1. Al7BN8 (Cm), Cd at the B position, ordered alloy: DD-RSH-CAM (remark: a charge may not be stable; this method missed its lab check on levels) emission linewidth at 300 K for electron capture by the 0 charge state 0.58 eV
2. rutile SnO2, Sr at the Sn position: DD-RSH-CAM emission linewidth at 300 K for electron capture by the 0 charge state 0.70 eV
3. orthorhombic Sb2Se3 (Pnma), Cr interstitial: hybrid DFT (HSE06) (remark: a lower state may be missing; this method missed its lab check on levels) emission linewidth at 300 K for electron capture by the +3 charge state 0.34 eV
4. B-Nb2O5 (C2/c), Ni interstitial: DD-RSH-CAM (remark: a lower state may be missing; this method missed its lab check on levels) emission linewidth at 300 K for electron capture by the +3 charge state 0.68 eV
5. InAl7N8 (Cm), Pt at the In position, ordered alloy: hybrid DFT (HSE06) emission linewidth at 300 K for hole capture by the -1 charge state 0.53 eV
6. YAG (Y3Al5O12) (Ia-3d), Cd on Y's site: hybrid DFT (HSE06) (remark: not checked against measurements) emission linewidth at 300 K for electron capture by the 0 charge state 0.61 eV
7. GaAl7N8 (Cm), Gd at the Ga position, ordered alloy: DD-RSH-CAM emission linewidth at 300 K for electron capture by the +1 charge state 0.61 eV
8. YAl3N4 (Cm), Rh at the Y position, ordered alloy: DD-RSH-CAM emission linewidth at 300 K for electron capture by the +1 charge state 0.62 eV
9. C-type Sc2O3, Si interstitial: hybrid DFT (HSE06) (remark: a lower state may be missing; a charge may not be stable; this method missed its lab check on levels) emission linewidth at 300 K for hole capture by the +1 charge state 0.63 eV
10. wurtzite BeO (P63mc), C interstitial: DD-RSH-CAM (remark: a lower state may be missing; this method missed its lab check on levels) emission linewidth at 300 K for electron capture by the +1 charge state 1.16 eV
11. MgZn7Se8 (F-43m), Ge at the Zn position, ordered compound, not a random alloy, Wyckoff site 4b, 4 × Se at d_avg = 2.47 Å: DD-RSH-CAM emission linewidth at 300 K for electron capture by the +2 charge state 0.44 eV
12. HfZrO4 (P-1), Cr interstitial, ordered alloy: DD-RSH-CAM (remark: a lower state may be missing; this method missed its lab check on levels) emission linewidth at 300 K for electron capture by the +3 charge state 0.83 eV
13. Si2CN4 (Aea2), Rh on C's site: DD-RSH-CAM emission linewidth at 300 K for hole capture by the -1 charge state 0.83 eV
14. MgZnSe2 (P-4m2), Sb on Mg's site, an ordered alloy: DD-RSH-CAM emission linewidth at 300 K for hole capture by the 0 charge state 0.48 eV